| Crystal | Symmetry | Case | Functional | Remark | ω_max(Γ) [cm-1] |
|---|---|---|---|---|---|
| AgAlS₂ | #156 | - | r²SCAN | without LO-TO splitting | 445 |
| HgBr2 | P42/nmc | -3% biaxial strain in the (001) plane, other dimensions held | DFT-LDA | without LO-TO splitting | 185 |